DFT-HSE06 run on FeLa3O6 (space group Cmc2_1, No. 36) finished: net moment = 0.50 μB/atom
DFT-r2SCAN run on NbSi (space group Cmcm, No. 63) finished: net moment = 0.00 μB/atom
DFT-r2SCAN run on As2O6Sr3 (space group P-1, No. 2) finished: net moment = 0.00 μB/atom
r²SCAN+rVV10 run on elpasolite Cs2NaYF6 (space group Fm-3m) finished: net moment = 0.00 μB/atom
r²SCAN+U run on CuO6V2 (space group P-1, No. 2) (remark: the magnetic order is undecided) finished: net moment = 0.00 μB/atom
HSE06+D3 run on Tl2CN2 (space group P-1) finished: net moment = 0.00 μB/atom
DFT-r2SCAN run on Ba3O6Ti2 (space group I4/mmm, No. 139) finished: net moment = 0.00 μB/atom
r²SCAN+U run on CoO8W2Y (space group P-1, No. 2) (remark: the magnetic order is undecided) finished: net moment = 0.17 μB/atom
DFT-r2SCAN run on Ni3Si (space group P63/mmc) finished: net moment = 0.00 μB/atom
r²SCAN+rVV10 run on Ca4N4Zr (space group P-1, No. 2) finished: net moment = 0.00 μB/atom
r²SCAN+rVV10 run on Cd2S3TeZn2 (space group C2, No. 5) finished: net moment = 0.00 μB/atom
r²SCAN+rVV10 run on O7Sr3Zr2 (space group I4/mmm, No. 139) finished: net moment = 0.00 μB/atom